DFT results

Crystal  Theory  Remark  Formation energy taking HF(g), SiH<sub>4</sub>(g) and H<sub>2</sub>(g) as reference states [eV]
SiHF2 adsorbed on Si-terminated HfSi(210) (axes b < c < a)  RPBE//rev-vdW-DF2  the same calculation in rev-vdW-DF2 missed its lab check  -2.46